DFT results

We ran r2SCAN+rVV10 on V_O near the a-HfO2/1L-WS2 interface (a-HfO2 side, 6.1 Å from interface 1, site with 3 Hf nearest neighbors) (remark: one site in one model; one charge is only metastable; the same calculation in HSE06 missed its lab check) and found that its defect level (+1/0) above the valence band edge of monolayer WS2 is 2.43 eV.